DFT results

bare Ta(110) surface, ordered monolayer of the phosphonic acid C6H2F5O3P (R-PO(OH)2 → RPO3H* + ½ H2, R = pentafluorophenyl), molecular coverage 3.72 nm⁻², 2 per periodic cell
functional: rev-vdW-DF2
remark: not checked against measurements
reaction energy per molecule (from the uncoated surface and the gas, negative if favourable): -3.30 eV
reaction energy per area (from the uncoated surface and the gas, negative if favourable): -12.3 eV/nm²
work function of the uncoated surface: 4.98 eV

bare Ni(111) surface, ordered monolayer of the phosphonic acid C11H23O3P (R-PO(OH)2 → RPO3H* + ½ H2, R = undec-10-enyl), molecular coverage 3.21 nm⁻², 1 per periodic cell
functional: BEEF-vdW on rev-vdW-DF2 geometries
remark: not checked against measurements
reaction energy per molecule (from the uncoated surface and the gas, negative if favourable): -1.64 eV
work function of the uncoated surface: 5.28 eV